crystal; case; method; remark; result
C on O's site near the interface of amorphous SiO2 on amorphous InGaZnO4; 5.4 Å into the amorphous InGaZnO4 from interface 1; r²SCAN; "one site in one model; one charge is only metastable; includes a wider rearrangement of the stack; an unsure charge correction; its depth differs with its charge; the same calculation in HSE06 missed its lab check"; trap energy ET − EV for the +4/+3 transition, with respect to the a-InGaZnO₄ valence band 2.54 eV
interstitial N near the a-Al₂O₃/a-InGaZnO₄ interface; 1.1 Å into the amorphous InGaZnO4 from interface 1, bonded to 1 Ga + 2 O at charge +3, bonded to 1 Al + 1 Ga + 1 O + 1 Zn at charge -1; r²SCAN; "one site in one model; a metastable level in HSE06; the glass itself may hold the carrier; not converged with the cell's size; the same calculation in HSE06 missed its lab check"; trap energy ET − EV for the +3/+2 transition, with respect to the a-InGaZnO₄ valence band 0.73 eV